Simulation summary

- Si(100)-(2×1), with one H on each dimer atom, then modified (added HF: 0.8 per nm²), recoil ejection of F from the surface, kick along the outward normal to the F atom, which has 1 F-Si bond to the surface and is outermost, 1.18 nm² cell at 0 K, one trajectory after a recoil of 7.33 eV: r2SCAN molecular dynamics backward pull on the F atom 6.47 fs into the trajectory 3.70 eV/Å, backward pull on the F atom 13.98 fs into the trajectory 3.20 eV/Å, backward pull on the F atom 22.8 fs into the trajectory 2.31 eV/Å, backward pull on the F atom 33.3 fs into the trajectory 1.27 eV/Å, backward pull on the F atom 45.3 fs into the trajectory 0.71 eV/Å, backward pull on the F atom 60.3 fs into the trajectory 0.31 eV/Å
- initially clean TiN(100) with 2.8 F atoms added per nm², recoil ejection of F from the surface, one trajectory with 6.479 eV imparted along the outward normal to the topmost atom, F, held to the surface by 1 F-Ti bond, 0.71 nm² surface cell at 0 K: r2SCAN molecular dynamics (remark: the fragment may still share charge with the slab where its flight was stopped) backward pull on the F atom 6.9 fs into the trajectory 3.23 eV/Å, backward pull on the F atom 14.91 fs into the trajectory 2.38 eV/Å, backward pull on the F atom 22.7 fs into the trajectory 1.66 eV/Å, backward pull on the F atom 33.47 fs into the trajectory 0.83 eV/Å, backward pull on the F atom 45.47 fs into the trajectory 0.46 eV/Å